formula & space group & system & theory & remark & result & experimental value \\
\hline
CuCo3Cr2 & P4/mmm & - & DFT-PBEsol & doubtful & net magnetization 0.08 μ_B/atom & - \\
ThCu2As2 & P-3m1 & - & DFT-PBEsol & doubtful: the cell is unstable against strain in DFT & stiffness matrix element C11 192.6 GPa; stiffness matrix element C12 66.89 GPa; stiffness matrix element C13 70.61 GPa; stiffness matrix element C33 188.8 GPa; stiffness matrix element C44 -26.91 GPa & - \\
Cu2ErLaSi2 & P-3m1 & - & DFT-PBEsol & - & enthalpy of formation -0.64 eV atom⁻¹ & - \\
CoAuMnGe & F-43m & - & DFT-HSE06 & - & density of states within about 0.2 eV of the Fermi energy 0.185 states/eV per atom; spin polarization P close to the Fermi level -31.87 %; largest local magnetic moment (spin contribution) 4.329 μB & - \\
Pd6LaSb & P4/mmm & - & OFR2 & - & density of states within about 0.2 eV of the Fermi energy 0.315 states/eV per atom & - \\
TiIn2F6 & P-3m1 & - & DFT-PBEsol & - & enthalpy of formation -2.65 eV atom⁻¹ & - \\
AuNi6Pt & P4/mmm & - & PET-OMat-S (machine-learned potential) & - & volume 12.3 Å3/atom & - \\
beta-CuCNS & R3m & -3% biaxial strain in the (10-10) plane, other dimensions held & DFT-PBEsol & - & strain-induced change in total energy 21.06 meV atom⁻¹; half-trace of the in-plane stress tensor (compression negative) -6.658 GPa & - \\
ZnLiCsTe2 & I-4m2 & - & WC & - & K0 23 GPa & - \\
NiPt6Ru & P4/mmm & - & AM05 & - & net magnetization 0.11 μ_B/atom & - \\
Fe2Pt3Pd2 & C2/m & on the lattice of Fe2Pt3Ni2 & optPBE-vdW & - & net magnetization 0.96 μ_B/atom & - \\
Si2H2Cl4 & P2_1/c & on the lattice of Ge2H2Cl4 & rVV10 & doubtful & directionally averaged hole effective mass (harmonic mean) 3.748 m₀ & - \\
CoCuNaTeSe & P3m1 & on the lattice of NaCuMnTeSe & DFT-r2SCAN & - & density of states within about 0.4 eV of the Fermi energy 0.351 states/eV per atom; spin polarization P close to the Fermi level -40.23 %; largest local magnetic moment (spin contribution) 2.330 μB & - \\
W3NbSe6Te2 & P3m1 & - & r2SCAN+D3(BJ) & - & enthalpy of formation -0.55 eV atom⁻¹ & - \\
SnSr2I6 & R-3m & at 1 GPa & HSE06+D3 & - & computed lowest direct bandgap 2.722 eV & - \\
HgZn5Ni8Ge2 & Cmmm & +0.8% biaxial strain in the (001) plane & DFT-r2SCAN & - & volume 12.3 Å3/atom & - \\
Sc2TeS & R-3m & - & PET-OMat-S (machine-learned potential) & - & stiffness matrix element C44 55.26 GPa; Poisson's ratio (Hill) 0.271; longitudinal sound speed in the polycrystalline material 5.298 km s⁻¹; S-wave velocity of the polycrystalline material 2.970 km s⁻¹; θD from the mean sound velocity 354.2 K & - \\
Lu4Cu4Se7S & Imm2 & - & DFT-PBEsol & - & enthalpy of formation -0.97 eV atom⁻¹ & - \\
Al2GaScN4 & C2/m & - & DFT-HSE06 & - & density 5.008 g/cc; mean nearest-neighbor separation 2.043 Å; cell parameter a 9.888 Å; lattice parameter b 2.980 Å; unit-cell parameter c 5.133 Å; lattice parameter β (conventional cell) 99.87 degrees & - \\
MoNb2Se2Te4 & P3m1 & - & r2SCAN-L & doubtful: it includes the strain energy of another functional's geometry & enthalpy of formation -0.50 eV atom⁻¹ & - \\
AlV3 & P4/mmm & - & N12 & - & K0 178 GPa & - \\
Cu3Rh2 & R-3m & - & DFT-PBEsol & - & enthalpy of formation 0.05 eV atom⁻¹ & - \\
Al3Ga2NSb4 & R3m & - & DFT-r2SCAN & - & enthalpy of formation -0.10 eV atom⁻¹ & - \\
Sn4CaSe5 & R-3m & +1.2% shear strain between [0001] and [11-20] & DFT-HSE06 & - & computed lowest direct bandgap 0.220 eV; strain-induced change in total energy 0.233 meV atom⁻¹; τ_shear 0.548 GPa & - \\
Cs2Te3 & Cmc21 & -1% uniaxial strain along [100] & MACE-MPA-0 (machine-learned potential) & - & volume 49.4 Å3/atom & - \\
In2CoSr2O6 & C2/m & - & DFT-r2SCAN & - & density 5.526 g/cc; mean nearest-neighbor separation 2.070 Å; cell parameter a 9.826 Å; lattice parameter b 6.143 Å; unit-cell parameter c 6.092 Å; lattice parameter β (conventional cell) 113.8 degrees & - \\
Ge6Se5Te & C2/m & -1.5% uniaxial strain along [100] & DFT-r2SCAN & - & maximum distance from Se to its first-shell neighbors 3.259 Å; average strain perpendicular to the loading direction 0.446 % & - \\
AgKC2N2 & R-3m & - & DFT-HSE06 & - & unit-cell parameter c 27.87 Å; density 2.170 g/cc; mean nearest-neighbor separation 1.598 Å & AgKC2N2 (P-31c): density 2.36 g/cm³ \\
Ni9Co2Rh & P4/mmm & - & MACE-MPA-0 (machine-learned potential) & - & K0 219 GPa & - \\
InPd6Gd2 & P-3m1 & -1.5% uniaxial strain along [0001] & DFT-HSE06 & - & computed energy gap 0.00 eV & - \\
HgK2GeSe4 & I-42m & - & DFT-PBEsol & doubtful & directionally averaged hole effective mass (harmonic mean) 1.000 m₀ & - \\
CrMo2WC4 & Imm2 & Imm2 order with 67% unlike pairs & MACE-MPA-0 (machine-learned potential) & - & K0 368 GPa & - \\